Computed values

DFT-PBEsol run on AsCuPtS2 (Cmc21), V_S^{×} defect (next to 1 As, 2 Cu and 1 Pt), 30-atom simulation cell (remark: doubtful: the average over energy may be far from the value at the Fermi level itself, and can even change the other way) finished: average DOS within approximately ±0.4 eV of the Fermi level = 0.257 states/eV per atom
DFT-r2SCAN run on As2B2InP (P3m1), Si_B defect (next to 4 As), 1/8 substitution finished: average DOS within approximately ±0.4 eV of the Fermi level = 0.185 states/eV per atom
DFT-r2SCAN run on Ga3PtY (I-4m2) finished: average DOS within approximately ±0.4 eV of the Fermi level = 0.363 states/eV per atom
DFT-PBE run on C2TaZr (R-3m) finished: average DOS within approximately ±0.4 eV of the Fermi level = 0.278 states/eV per atom